We ran DFT (r2SCAN) on TiAl2 in Cmmm (+2.25% biaxial strain in the (100) plane) and found that its near-Fermi-level density of states (DOS, window half-width ≈ 0.2 eV) is 0.398 states/eV per atom, its E_strain is 11.19 meV per atom and its half-trace of the in-plane stress tensor (compression negative) is 4.867 GPa. We ran TM on tetragonal Al3W4 in #139 and found that its near-Fermi-level density of states (DOS, window half-width ≈ 0.2 eV) is 0.476 states/eV per atom. We ran DFT (PBEsol) on monoclinic Al6MoTi in #12 and found that its near-Fermi-level density of states (DOS, window half-width ≈ 0.2 eV) is 0.249 states/eV per atom. When rhombohedral CdCu2Pd4Y in #166 is calculated with hybrid DFT (HSE06), the near-Fermi-level density of states (DOS, window half-width ≈ 0.2 eV) is 0.338 states/eV per atom. When rhombohedral Mo4Ta3 in #160 is calculated with DFT (PBEsol), the near-Fermi-level density of states (DOS, window half-width ≈ 0.2 eV) is 0.514 states/eV per atom and the E − E(I4/mmm) is 54.20 meV per atom. We ran DFT (PBEsol) on orthorhombic Ru3Mn in #59 (on the lattice of MnFe3) (remark: doubtful) and found that its near-Fermi-level density of states (DOS, window half-width ≈ 0.2 eV) is 0.683 states/eV per atom. We ran mBEEF on orthorhombic Cu3Sr2O5 in #65 and found that its near-Fermi-level density of states (DOS, window half-width ≈ 0.2 eV) is 0.313 states/eV per atom. We ran PBEsol+SOC on ScOs2 in Fd-3m and found that its near-Fermi-level density of states (DOS, window half-width ≈ 0.2 eV) is 0.898 states/eV per atom. We ran r2SCAN+SOC on trigonal TiK2N2 in #164 and found that its near-Fermi-level density of states (DOS, window half-width ≈ 0.2 eV) is 0.455 states/eV per atom. When orthorhombic ordered Nb0.5Ta0.5HfSi2 in #47 is calculated with DFT (r2SCAN), the near-Fermi-level density of states (DOS, window half-width ≈ 0.2 eV) is 0.419 states/eV per atom. When monoclinic ReMo2SSe5 in #8 is calculated with rev-vdW-DF2, the near-Fermi-level density of states (DOS, window half-width ≈ 0.2 eV) is 0.470 states/eV per atom. When hexagonal InCu2AgPd2 in #187 (at 12 GPa) is calculated with MS1, the near-Fermi-level density of states (DOS, window half-width ≈ 0.2 eV) is 0.347 states/eV per atom.